Simulation summary

Q: What does r2SCAN+rVV10 give for InCl [Fm-3m, cubic]?
A: The compression modulus is 24 GPa.

Q: What does DFT-r2SCAN give for CaTa2O6 [Pmc21, orthorhombic]?
A: The compression modulus is 133 GPa.

Q: What does DFT-r2SCAN give for Ba2WCu2P4 [P42/nnm]?
A: The compression modulus is 63 GPa.

Q: What does r2SCAN+rVV10 give for VOCl [Pmmn, orthorhombic]?
A: The compression modulus is 44 GPa.

Q: What does DFT-r2SCAN give for LiCa2Si2 [P4/mbm, tetragonal]?
A: The compression modulus is 43 GPa.

Q: What does DFT-r2SCAN give for Nb2Mo2N3 [R-3m, rhombohedral] (without spin polarization)?
A: The compression modulus is 326 GPa.

Q: What does DFT-r2SCAN give for W9In [P4/mmm, tetragonal]?
A: The compression modulus is 262 GPa.

Q: What does r2SCAN+rVV10 give for RbIO3 [R3m, rhombohedral]?
A: The compression modulus is 32 GPa.